Within LAK on r2SCAN geometries, an O atom (neighbours Ga at 1.84 Å (which has 4 O), Ga at 1.86 Å (3 O), Zn at 1.91 Å (4 O); 2.99 Å from the defect) at an O vacancy with one H 3.6 Å away (charge 0; as H on metal; the missing O was bonded to 1 In, 2 Ga and 1 Zn; the metals nearest to the vacant site are Ga at 1.8 Å, Zn at 2.7 Å, Ga at 3.0 Å, Ga at 3.4 Å and Ga at 3.7 Å) in amorphous InGaZnO₄ with a low mass density of 4.75 g cm⁻³ (remark: not checked against measurements; a learned potential made the glass; this form is never the stable one in HSE06) is found to have an isotropic ¹⁷O hyperfine constant a_iso of -95.0 MHz, a ¹⁷O hyperfine principal value (smallest in magnitude) of -82.0 MHz, an oxygen-17 principal hyperfine parameter A of intermediate magnitude of -83.0 MHz and a largest-magnitude ¹⁷O A-tensor principal component of -121 MHz.